TPSS run on Pd5Pt3Si4 (space group I-42m) finished: formation energy = -0.62 eV per atom